DFT results

rev-vdW-DF2 predicts that the band of the O-H stretch of weakly hydrogen-bonded OH bonded to Si (the lower in wavenumber of 2 such; 3 modes per cell) at the reacting site before the step O-H* + Hf(OMe)4 → O-Hf(OMe)3* + MeOH on α-cristobalite SiO2(101) with 4.9 single silanols per nm² (1.6 nm² cell) (remark: not checked against measurements) has an infrared intensity (per cell, field normal to the surface) of 50 km/mol.